Simulation summary

* monoclinic zirconium oxide in P2_1/c, No. 14, O–Ti defect pair (O_i–Ti_Zr), charge +1, spin 1/2, about C1 symmetry, nucleus: Zr with 8 O at 2.05 to 2.78 Å, 2.78 Å from the atom with the most spin: r2SCAN on HSE06 geometries e²qQ/h (⁹¹Zr) -38.6 MHz, net spin within the atom's Voronoi cell -0.003 electrons
* ordered Hf0.5Zr0.5O2 in Pc, No. 7, N–Al defect pair (N_O–Al_Hf), polar orthorhombic phase, Hf and Zr in alternate (001) planes, charge +1, spin 1/2, on the O site with 2 Hf and 1 Zr at a mean 2.11 Å, about C1 symmetry, nucleus: Zr with 6 O at 2.03 to 2.22 Å and 1 N at 2.36 Å, 2.36 Å from the atom with the most spin: HSE06 hybrid DFT e²qQ/h (⁹¹Zr) -30.7 MHz, quadrupolar asymmetry parameter ηQ 0.70, net spin within the atom's Voronoi cell -0.009 electrons, net s-electron spin within the atom's projector augmented-wave sphere -0.002 electrons, integrated d spin density inside the atomic PAW sphere -0.007 electrons
* zircon (ZrSiO4), O vacancy, charge +1, spin 1/2, about Cs symmetry, nucleus: Zr with 7 O at 2.08 to 2.23 Å, 3.13 Å from the atom with the most spin: PBEsol on HSE06 geometries (remark: this charge is never the stable one) e²qQ/h (⁹¹Zr) -39.5 MHz, net spin within the atom's Voronoi cell 0.056 electrons